DFT results

BEEF-vdW gives CoSn2 [I4/mcm] a density of states N(E) averaged over approximately EF ± 0.2 eV of 0.493 states/eV per atom.

r2SCAN+rVV10 predicts that monoclinic Cu6Ni [C2/m] (-1.5% uniaxial strain along [010]) has a density of states N(E) averaged over approximately EF ± 0.2 eV of 0.406 states/eV per atom, a strain energy of 1.323 meV per atom and a tension-positive uniaxial stress of -2.809 GPa.